As measured, AlSb (F-43m) has a formation enthalpy of -50.2 kJ/mol. We ran WC on zinc-blende AlSb and found that its formation energy from the elements is -0.1 eV per atom.

When CuAlCr2Se6 (space group No. 146) is calculated with DFT (LDA), the atomic volume is 19 A^3/atom.